We ran PET-OMat-S+D3(BJ) (machine-learned potential) on a 2D form of Ga₂TeSe (space group P6₃mc, no. 186) (3 layers) and found that its cleaving energy is 0.31 J m⁻².
We ran B3LYP on Al₇InP₆As₂ (space group C2, no. 5) and found that its calculated widest DOS gap near the Fermi level EF is 2.936 eV and its calculated HOMO-LUMO gap is 2.936 eV.
We ran DFT (LDA) on Mo3PtSSe4Te3 (space group Pm) and found that its mean density of states in a window of roughly ±0.4 eV centred on EF is 0.228 states/eV per atom.
When HfTa₃Nb₂N₆ (space group Cm, no. 8) is calculated with DFT-PBE, the density ρ is 12.47 g/cm^3, the ⟨dNN⟩ is 2.192 angstrom, the lattice parameter a is 16.28 angstrom, the b lattice parameter is 3.117 angstrom, the unit-cell parameter c is 5.503 angstrom and the ∠(a, c) of the conventional cell is 109.1 degrees.